Calculated properties

Task: estimate the PBE result for the (001) surface plane of Fe (Fm-3m) (slab thickness = 9.1 Å) (remark: doubtful).
Answer: density of states within about 0.2 eV of the Fermi level 1.018 states/eV per atom, spin polarisation near the Fermi level -2.26 % and largest spin moment on one atom 2.542 μB

Q: What does PBEsol give for rocksalt CdSe (remark: doubtful)?
A: The density of states within about 0.2 eV of the Fermi level is 0.200 states/eV per atom.

Q: What does revPBE give for the (10-10) surface of AlCu (R-3m) (4.8 Å film)?
A: The density of states within about 0.2 eV of the Fermi level is 0.462 states/eV per atom.

Task: estimate the r²SCAN+D3(BJ) result for the (11-20) surface plane of AgInSn (P3m1) (slab thickness = 8.7 Å).
Answer: density of states within about 0.2 eV of the Fermi level 0.319 states/eV per atom

Q: What does r²SCAN+SOC give for the (100) surface plane of CN2Nb4 (I-4m2) (slab thickness = 4.4 Å)?
A: The density of states within about 0.2 eV of the Fermi level is 0.551 states/eV per atom.

Q: What does r2SCAN give for the (11-20) surface of CoNiSi4 (R-3m) (5.7 Å film) (remark: doubtful)?
A: The density of states within about 0.2 eV of the Fermi level is 0.520 states/eV per atom.

Task: estimate the optB88-vdW result for the (110) surface plane of B2 AlPt (Pm-3m) (slab thickness = 6.6 Å).
Answer: density of states within about 0.2 eV of the Fermi level 0.370 states/eV per atom

Q: What does PBE give for the (110) surface of TaNb3 (Fm-3m) (4.6 Å film)?
A: The density of states within about 0.2 eV of the Fermi level is 1.350 states/eV per atom.

Q: What does PBEsol give for the (10-10) surface plane of In3Ni2 (P-3m1) (slab thickness = 3.8 Å)?
A: The density of states within about 0.2 eV of the Fermi level is 0.894 states/eV per atom.

Q: What does r2SCAN give for NbTiN2 (P3m1)?
A: The density of states within about 0.2 eV of the Fermi level is 0.686 states/eV per atom and the mean Fermi velocity is 2.888 10⁵ m/s.

Task: estimate the r2SCAN result for a thin film exposing the (111) face of CuNi3 (t ≈ 8 Å, outermost Cu atoms replaced with Ag).
Answer: density of states within about 0.2 eV of the Fermi level 0.996 states/eV per atom, spin polarisation near the Fermi level -76.37 % and largest spin moment on one atom 0.701 μB

Q: What does r²SCAN+SOC give for the (110) surface plane of Au (Fm-3m) (slab thickness = 13.0 Å)?
A: The density of states within about 0.2 eV of the Fermi level is 0.285 states/eV per atom.